Calculated properties

PBEsol gives Ta4Mo3PtC2N4 (P-6m2) (rich: C) a surface energy of the lowest termination of the easiest face at the C-rich limit of 2.00 J/m² and a work function of the lowest termination of the easiest face at the C-rich limit of 5.39 eV.

r2SCAN predicts that trigonal Ti5Pt2AuC4 (P-3m1) (rich: C) has a surface energy of the lowest termination of the easiest face at the C-rich limit of 0.96 J/m² and a work function of the lowest termination of the easiest face at the C-rich limit of 5.14 eV.

PBEsol gives hexagonal Zr2Nb2C3As (P6_3/mmc) (rich: C) a surface energy of the lowest termination of the easiest face at the C-rich limit of 1.27 J/m² and a work function of the lowest termination of the easiest face at the C-rich limit of 5.41 eV.

r2SCAN predicts that rhombohedral W6Re2PtC7 (R-3m) has a surface energy of the lowest termination of the easiest face at the C-rich limit of 1.86 J/m² and a work function of the lowest termination of the easiest face at the C-rich limit of 5.57 eV.

r2SCAN predicts that hexagonal Re5CN (P-6m2) (rich: C) has a surface energy of the lowest termination of the easiest face at the C-rich limit of 1.47 J/m².